r²SCAN+rVV10 predicts that mercury(II) chloride (HgCl2) (space group Pnma, #62) has a calculated band gap of 3.2 eV. Experimentally, HgCl2 (Pnma) has a band gap of 4.4 eV.